## baddeleyite-type HfO2, Ti–N defect pair (Ti_Hf–N_i), charge +3, atom: Ti with 6 O at 1.84 to 2.34 Å and 1 N at 2.29 Å, part of the defect
PBEsol ΔSCF on r2SCAN geometries results
remark: such values missed their lab check, which had only other elements; less sure, as charge may have moved towards the hole
Ti 2p binding energy minus that of titanium substituting for hafnium in charge state 0: 0.15 eV

## gaseous Y(allyl)3, name: tris(allyl)yttrium
binary-encounter-Bethe (BEB) theory on Hartree-Fock orbitals with an ωB97M-V threshold results
remark: not checked against measurements
total electron-impact ionization cross section at 8 eV: 0.124 Å²
total electron-impact ionization cross section at 10 eV: 1.58 Å²
total electron-impact ionization cross section at 12 eV: 3.03 Å²
total electron-impact ionization cross section at 15 eV: 5.75 Å²
total electron-impact ionization cross section at 20 eV: 11.2 Å²
total electron-impact ionization cross section at 30 eV: 19.2 Å²

## diamond-cubic Ge (space group Fd-3m), S on Ge's site next to interstitial O, at the measured lattice, charge +1, spin 1/2, about C1 symmetry, nucleus: Ge with 4 Ge at 2.44 to 2.45 Å, 6.08 Å from the atom with the most spin
HSE06 hybrid DFT results
remark: the isotropic part lacks core polarization
⁷³Ge Fermi contact hyperfine interaction: -17.7 MHz
⁷³Ge dipolar hyperfine constant T (A∥ = a_iso + 2T): -1.06 MHz

## added titanium atom in amorphous SiOₓ at x = 1.5, charge state +1, averaged over cells
HSE06 on r2SCAN geometries results
remark: not checked against measurements; the glass is a bond-switching model; charge or spin leaves the guest in some cells; an electronic state is unsure
migration energy barrier to a distance of 10 Å, referenced to the lowest site: 1.42 eV

## reaction NH3* + I* → NH2* + HI* on Al/Cu-terminated η2-CuAl(001) (axes b < c < a)
RPBE//rev-vdW-DF2 results
remark: a lower minimum lies just before the saddle
activation barrier from reactants adsorbed at infinite separation: 1.90 eV

## Ga on Hf's site near the interface of amorphous HfO2 on amorphous In3GaZn2O8, 5.8 Å into the amorphous HfO2 from interface 1, at a site bonded to 6 O
TASK results
remark: one site in one model; one charge is only metastable; involves a charge at which the stack's own anions bond to each other; the same calculation in HSE06 missed its lab check
thermodynamic transition level ε(+1/-1) relative to the valence band maximum of amorphous In3GaZn2O8: -0.17 eV

## a-InGaZnO4 (6.9 OH/nm²), band of the Ga-O stretch of OH bonded to Ga and In (2 modes per cell) at the reacting site after the step O-GaMe2* + H2O → O-GaMe(OH)* + CH4 (earlier: GaMe3 binds at O-H and loses Me as CH4), cell area 1.2 nm²
DFT (PBEsol) results
remark: not checked against measurements; one small patch, and a learned potential made the glass; the product may have lower forms
integrated IR absorption intensity per cell, polarised along the surface normal: 61 km/mol

## amorphous InZnO_x (In/Zn = 1/1), Zn atom (bonded to 4 O at 1.95 to 2.05 Å), defect-free quenched configuration #7
r2SCAN with semicore states results
remark: such values missed their lab check; a learned potential made the glass; the sign means little, as η is near 1
zinc-67 quadrupolar coupling C_Q: 17.0 MHz

## hydroxylated α-cristobalite SiO2(101) (single silanols, 4.9 OH/nm²), band of the bend of OH bonded to Hf and Si (one mode per cell) at the reacting site before the step O-HfCl3* + glycol → O-HfCl2(OCH2CH2OH)* + HCl (earlier: HfCl4 binds at O-H and loses Cl as HCl), cell area 1.6 nm²
r2SCAN+rVV10 results
remark: not checked against measurements
integrated IR absorption intensity per cell, polarised along the surface normal: 140 km/mol

## single Sb atom adsorbed at an A-type, square-microfaceted step of Ru(0001)
transition-state theory on RPBE with PBEsol's prefactor results
remark: the same calculation in r2SCAN+rVV10 missed its lab check on barriers
hop frequency per pathway for crossing the descending step at 25 °C: 2e+06 s⁻¹
hop frequency per pathway for crossing the descending step at 100 °C: 3e+07 s⁻¹
hop frequency per pathway for crossing the descending step at 250 °C: 6.6e+08 s⁻¹
hop frequency per pathway for crossing the descending step at 400 °C: 3.7e+09 s⁻¹

## a-InGaZnO (In:Ga:Zn = 1:1:2), O atom (neighbours In at 2.05 Å (which has 6 O), In at 2.08 Å (6 O), In at 2.15 Å (6 O), Zn at 2.49 Å (5 O)), undefected host, quenched structure no. 5, broadening width 1 eV, energies corrected to reproduce the experimental peak in ZnO
r2SCAN with half a core hole results
remark: not checked against measurements; a learned potential made the glass
absolute height of the 1st of 3 peaks in the oxygen K-edge absorption spectrum: 0.97 Mb
O K-edge XAS peak cross-section (peak 2 of 3): 1.11 Mb
O K-edge XANES peak cross-section (peak 3 of 3): 0.84 Mb

## ZrC (space group Fm-3m), Si diffusion via vacancies, substituting for Zr, as a complex with a vacant Zr site
r2SCAN meta-GGA results
remark: not checked against measurements
vacancy–solute binding energy, positive for attraction: 2.74 eV

## C (space group Fd-3m), Al–N defect pair (Al_C–N_C), defect charge -2, Cs point symmetry
HSE06 at r2SCAN's lattice results
average N–C bond length (2 bonds of the defect N, 96-site supercell, single k-point): 1.352 Å

## self-trapped holes (a peroxide at charge +2) in amorphous Ga-Zn oxide (Ga:Zn = 2:1), averaged over sites at the valence band maximum
HSE06 hybrid DFT results
remark: a learned potential made the glass; not checked against measurements, and a related check on crystals missed
transition level (+2/0) below Ec: 2.41 eV
transition level (+2/0) above Ev: 0.69 eV

## 3C-SiC (space group F-43m), N–vacancy defect pair (N_C–V_Si), lowest-energy structure taken separately for each charge
DD-r2SCAN results
remark: the spin is unsure; not checked against measurements
relaxation volume ΔV_rel of the 0 charge state: 0.7 Å3
biaxial strain coefficient of the defect formation energy ((001) plane, tensile positive), lowest value over all orientations, charge state 0: -27 meV/%
maximum dE_f/dε over defect orientations for biaxial tensile strain in the (001) plane, charge state 0: -7 meV/%
rate of change of the formation energy with uniaxial-stress tensile strain along [110], q = 0, lowest value over orientations: -37 meV/%
highest slope of formation energy vs. tensile strain among defect orientations, uniaxial stress along [110], charge 0: 28 meV/%

## gaseous pyrazine
binary-encounter-Bethe (BEB) theory on G0W0 levels//ωB97X-D3(BJ) results
remark: not checked against measurements
Maxwellian-averaged ionization rate coefficient at an electron temperature of 2 eV: 2.8e-16 m³/s
Maxwellian-averaged ionization rate coefficient at an electron temperature of 3 eV: 2.3e-15 m³/s
Maxwellian-averaged ionization rate coefficient at an electron temperature of 5 eV: 1.5e-14 m³/s
Maxwellian-averaged ionization rate coefficient at an electron temperature of 10 eV: 8.1e-14 m³/s